Computed values

At the r2SCAN level, YZrPd$_2$Sb$_2$ (P-3m1) shows a calculated band gap of 0.00 eV.
At the PBEsol level, Be$_2$SeTe (I-42d) (+0.75% biaxial strain parallel to (100)) shows an energy relative to the unstrained cell of 0.819 meV/atom and a mean in-plane stress, positive in tension of 0.896 GPa.
At the HSE06 level, HfNb$_2$CN$_2$ (Immm) shows a calculated band gap of 0.00 eV.
At the TM level, Hf$_3$SnO$_8$ (P-43m) shows a calculated band gap of 4.09 eV.
According to WC, RbCaAuS$_2$ (Cmme) (remark: doubtful: it includes the strain energy of another functional's geometry) has a formation energy of -1.22 eV/atom.
At the PBEsol level, SrHN (I4mm) shows a calculated band gap of 1.71 eV.
According to rev-vdW-DF2, V$_2$Sn (I4/mmm) (+2% biaxial strain parallel to (100)) has a lowest optical phonon at the zone centre (negative if imaginary) of 158.4 cm⁻¹.
According to DD-r2SCANH, Mg$_2$GeO$_4$ (Fd-3m) (+3.6% strain along the [001] axis, no transverse cell relaxation) has a calculated band gap of 6.48 eV. When Mg2GeO4 (spinel, Fd-3m) is measured, the optical gap is 5.1 eV (film, spectroscopic ellipsometry).